First-principles data

Crystal; Case; Method; Remark; Result
non-crystalline In–Ga–Zn oxide with [In]:[Ga]:[Zn] = 3:1:2; "In atom (with a share of the trapped electrons; neighbours O at 2.16, 2.20, 2.30 and 2.37 Å; nearest metal In at 2.81 Å; 4.07 Å from the defect) at interstitial H (charge -1; as a hydroxyl; nearest metals In at 2.6 Å, In at 2.7 Å, In at 3.0 Å, In at 3.0 Å and In at 3.1 Å)"; r2SCAN meta-GGA; "not checked against measurements; a learned potential made the glass; the structure isn't a minimum in HSE06; it may ionize in a larger cell; metals trap two of the electrons, and in HSE06 such forms are almost never as stable as charge +1; includes a lasting rearrangement of the glass; without the cell's charged background, about 0.2 eV higher per unit of positive charge; with the core hole its sign may differ"; "initial-state contribution to the In 1s binding energy shift from the average over In atoms in the defect-free film 0.20 eV; initial-state indium 1s core-electron binding energy minus that of the same atom without the defect 0.47 eV"
near-interface C dangling bond with three Si back-bonds at SiO₂ on both polar faces of 4H-SiC, in model 3; 0.9 Å from the SiO₂/4H-SiC(0001̄) C-face interface (interface 2), on the 4H-SiC side; HSE06 hybrid DFT; "one site in one model; this method failed its lab check"; "E_vert(0 → -1) − E_V in 4H-SiC 2.32 eV; Franck-Condon relaxation energy in charge state -1 after the vertical transition from 0 0.60 eV; E_vert(-1 → 0) − E_V in 4H-SiC 1.13 eV; Franck-Condon relaxation energy in charge state 0 after the vertical transition from -1 0.60 eV; configuration-coordinate difference ΔQ between the 0 and -1 charge states 1.2 amu^½ Å"
non-crystalline In–Ga–Zn oxide with [In]:[Ga]:[Zn] = 1:1:4; nearest metal to an H on metal at interstitial H (charge -1); HSE06 on r2SCAN geometries; "such values missed their lab check; a learned potential made the glass; some sites include a lasting rearrangement of the glass; most sites probably have a lower form"; "max abs(C_Q) of ⁷¹Ga for 4 sites with Ga as that atom 29.6 MHz; 1σ spread in the absolute ⁷¹Ga quadrupole coupling constant C_Q across 4 sites where the atom is Ga 3.8 MHz"
amorphous InGaZnO4 of low density (5.53 g/cm³); "In atom (bonded to 5 O; 3.89 Å from the defect) at an O vacancy holding one H (charge +1; as H on metal; the missing O was bonded to 1 Ga and 2 Zn; nearest metals Ga at 1.7 Å, Zn at 2.0 Å, Ga at 3.0 Å, Zn at 3.1 Å and Ga at 3.7 Å)"; HSE06 on r2SCAN geometries; "such values missed their lab check, which had only other elements; a learned potential made the glass"; QCC C_Q for In-115 173 MHz